Calculated properties

film of cubic Ca(100) on cubic CaSe(100); r2SCAN+rVV10 (remark: this method failed a lab check: work of separation); work of interfacial separation: 0.49 J m⁻²